Calculated properties

Al6P5As [C2]
functional: GFN1-xTB (tight binding)
bulk modulus: 70 GPa

orthorhombic La-Rh-Sn compound La2RhSn4 [Amm2], (110)-oriented surface, t_film = 6.5 Å
functional: HSE12s
work function: 3.8 eV